Calculated properties

Al3InP4 [P-43m]; WC; bulk elastic modulus 80 GPa